{"compound": "NbO(PO4) (niobium oxide phosphate)", "space_group": "P4/nmm, #129", "method": "r2SCAN", "magnetic moment per atom [μB per atom]": 0.00}
{"compound": "RbBO2 (rubidium metaborate)", "space_group": "R-3c, #167", "method": "r2SCAN+rVV10", "magnetic moment per atom [μB per atom]": 0.00}
{"compound": "InGeTe3", "space_group": "R-3, #148", "method": "HSE06", "magnetic moment per atom [μB per atom]": 0.00}
{"compound": "ThNbN3", "space_group": "Pm-3m, #221", "method": "r2SCAN", "magnetic moment per atom [μB per atom]": 0.00}
{"compound": "Sb2O3(TeO3)", "space_group": "P21", "method": "r2SCAN", "magnetic moment per atom [μB per atom]": 0.00}
{"compound": "CsH3", "space_group": "P4/mmm, #123", "method": "HSE06", "magnetic moment per atom [μB per atom]": 0.00}
{"compound": "Hf2Mo3Ge", "space_group": "P63/mmc, #194", "method": "r2SCAN", "magnetic moment per atom [μB per atom]": 0.00}
{"compound": "Zn4SBr6", "space_group": "F-43m, #216", "method": "r2SCAN+rVV10", "magnetic moment per atom [μB per atom]": 0.00}
{"compound": "YHfTaO6", "space_group": "C2/c, #15", "method": "HSE06", "magnetic moment per atom [μB per atom]": 0.00}
{"compound": "YbZn2", "space_group": "Imma, #74", "method": "r2SCAN", "magnetic moment per atom [μB per atom]": 0.00}
{"compound": "GaGeTe3", "space_group": "R-3, #148", "method": "r2SCAN+rVV10", "magnetic moment per atom [μB per atom]": 0.00}
{"compound": "Li2CoBeP2", "space_group": "P-4m2, #115", "method": "r2SCAN", "magnetic moment per atom [μB per atom]": 0.00}